Simulation summary

| crystal | space group | case | functional | remark | result |
|---|---|---|---|---|---|
| GaN | P63mc | As migration by the interstitial mechanism, wurtzite, charge -1 | r²SCAN | In r2SCAN a form with the displaced host atom further from the guest, or the host further rearranged, lies up to 0.3 eV below the lowest compact form | 2D migration barrier in the (0 0 1) plane 1.74 eV; E$_m$ (3D, upper bound) 2.03 eV |
| SrZr6O2F22 | P63mc | F vacancy, site 2a at 0 0 0.31 | r2SCAN with HSE06 band edges | The perfect crystal gains by a distortion that a defect or a carrier set off in another calculation, so it is probably unstable at 0 K, and these numbers are for the undistorted form; Its formation energy is below zero at every Fermi level, so either the crystal takes up this defect in bulk, or a competing phase that would limit it isn't listed | PL FWHM (300 K, hole capture, initial charge 0) 0.77 eV |
| Zn$_4$B$_6$O$_{13}$ | I$\bar{4}$3m | point defect O$_{\mathrm{i}}$ | HSE | - | (+1/0) donor level above the valence band 0.55 eV; (+1/0) donor level below the conduction band 4.93 eV; (0/−1) acceptor level above the valence band 3.55 eV; (0/−1) acceptor level below the conduction band 1.93 eV; (−1/−2) double acceptor level above the valence band 4.14 eV; (−1/−2) double acceptor level below the conduction band 1.34 eV |
| cubic CaF$_2$ | - | La$_{\mathrm{Ca}}$-H$_{\mathrm{i}}$ complex | HSE | the host may rearrange around La_Ca–H_i(-2); the host may rearrange around La_Ca(-1) | E$_{bind}$ for La$_{\mathrm{Ca}}$′ + H$_{\mathrm{i}}$′ -> (La$_{\mathrm{Ca}}$-H$_{\mathrm{i}}$)′′ (positive means attraction) 0.11 eV |
| C$_{14}$H$_{20}$Cl$_2$N$_2$Na$_2$O$_7$S$_2$ | C2 | - | r2SCAN+rVV10 | - | energy per unit area required to peel a layer from the bulk 12.5 meV/Å^2; E$_{exfoliation}$ 9 meV per atom; single-layer ionization energy (IE) 5.26 eV; monolayer electron affinity 1.48 eV |
| V$_8$O$_{15}$ | P$\bar{1}$ | (001) surface plane, terminated by O over V$_2$O, O, O and O | r²SCAN | - | half the trace of the surface stress tensor (tensile positive) -0.1 N/m |
| MgSe2O5 | Pbcn | Cl on O's site, site 4c at 0 0.43 0.25 | r2SCAN with HSE06 band edges | further charges may be stable | (+1/0) donor level above the valence band 2.47 eV; (+1/0) donor level below the conduction band 1.93 eV; (0/−1) acceptor level above the valence band 2.56 eV; (0/−1) acceptor level below the conduction band 1.84 eV |
| yavapaiite-type BaSnP$_2$O$_8$ | - | (100) surface plane, terminated by O over O, from the bulk band edges | r²SCAN | - | valence band maximum below the vacuum level 9.09 eV |
| double perovskite YBa$_2$SbO$_6$ | - | point defect K$_{\mathrm{Ba}}$, growth conditions most conducive to defect formation | r2SCAN with HSE06 band edges | further charges may be stable | charge-state +1 formation energy (E$_F$ at the VB maximum) 1.50 eV; charge-state 0 formation energy (E$_F$ at the VB maximum) 1.18 eV; charge-state -1 formation energy (E$_F$ at the VB maximum) 1.79 eV |
| Sn$_3$Ba$_2$O$_8$ | C2/m | point defect O$_{\mathrm{i}}$ | r2SCAN with HSE06 band edges | - | E$_{ZPL}$ (electron capture, initial charge +1) 2.76 eV; structural relaxation energy after a defect of charge +1 captures an electron 1.19 eV; ⟨ħω⟩ (e⁻ capture, initial q = +1) 59 meV; HR factor S, lower limit (e⁻ capture, charge state +1) 20.0; classical CC-diagram barrier to nonradiative electron trapping by a defect of charge +1 0.52 eV; luminescence band maximum for radiative capture of an electron by the defect with charge +1 1.57 eV |
| NbAlBa$_2$O$_6$ | Fm$\bar{3}$m | point defect Mg$_{\mathrm{Al}}$, growth conditions most conducive to defect formation | r2SCAN with HSE06 band edges | further charges may be stable | E$_{form}$ (E$_F$ at midgap) 0.00 eV |
| Ti$_4$La$_2$O$_{11}$ | C2/c | (001) surface plane, terminated by 2 O over LaTiO, from the bulk band edges | r²SCAN | - | valence band maximum below the vacuum level 6.49 eV |